Calculated properties

Calculations on BaAgTeF (No. 129) with r²SCAN yield a volume of 25.1 Å³/atom.
With r²SCAN, we obtain for Bi<sub>6</sub>WO<sub>12</sub> (No. 148) a bulk modulus of 67 GPa.
With HSEsol, we obtain for Si<sub>6</sub>AsH<sub>3</sub> (No. 36) a volume of 16.8 Å³/atom.
With r²SCAN, we obtain for Ti<sub>5</sub>ON<sub>4</sub> (No. 87) a volume of 9.6 Å³/atom.
With DD-RSH-CAM with spin-orbit coupling, we obtain for cubic spinel zinc orthogermanate (No. 227) a calculated excess of the least direct gap over the band gap by DD-RSH-CAM of 0.00 eV.
With r2SCAN+rVV10, we obtain for Tl3GeTe3 (R-3) a formation energy of -0.25 eV/atom.
With Meep, on r2SCAN, we obtain for Pd<sub>7</sub>Ga<sub>2</sub>O<sub>10</sub> (No. 10) (gap: HSE06) a mask's difference in best focus between two pitches of 7.2 nm and a contrast of the mask's dense lines of 99.5 %.
With r²SCAN, we obtain for the (01-13) surface plane of Co<sub>4</sub>Cr<sub>2</sub>O<sub>9</sub> (No. 165) a surface energy of 1.84 J/m2.
With Boltzmann equation in PET-MAD, on a structure that the potential relaxed and DFT didn't, we obtain for ZnGaSbTe (No. 160) (temperature: 300) a share of the lattice thermal conductivity that is tunnelling between modes at 300 K by the Boltzmann equation in a learned potential of 0.00 %, a share of the heat-carrying phonons' scattering that is by four-phonon collisions at 300 K by the Boltzmann equation in a learned potential of 13.0 %, a free path beyond which half of the heat is carried at 300 K by the Boltzmann equation in a learned potential of 179.8 nm, a lattice thermal conductivity along a at 300 K by the Boltzmann equation in a learned potential of 18.42 W/(m K), a lattice thermal conductivity along b at 300 K by the Boltzmann equation in a learned potential of 18.42 W/(m K) and a lattice thermal conductivity along c at 300 K by the Boltzmann equation in a learned potential of 18.15 W/(m K).
With r²SCAN, we obtain for LuAlTeO<sub>6</sub> (No. 149) (temperature: 300) a lattice thermal conductivity in its best direction at 300 K by the Boltzmann equation in r2SCAN of 13.94 W/(m K), a mean lattice thermal conductivity with one isotope of each element at 300 K by the Boltzmann equation in r2SCAN of 13.23 W/(m K), a share of the heat-carrying phonons' scattering that is by four-phonon collisions at 300 K by the Boltzmann equation in r2SCAN of 3.1 %, a free path beyond which half of the heat is carried at 300 K by the Boltzmann equation in r2SCAN of 63.0 nm, a lattice thermal conductivity along a at 300 K by the Boltzmann equation in r2SCAN of 13.94 W/(m K) and a lattice thermal conductivity along b at 300 K by the Boltzmann equation in r2SCAN of 13.94 W/(m K).
Calculations on SrCa<sub>2</sub>LaIr (No. 63) with r²SCAN yield a magnetic moment of 0.00 μB/atom.
Calculations on Ta4C3SCl (R3m) with r²SCAN yield a shear modulus of 56 GPa and a Young's modulus of 138 GPa.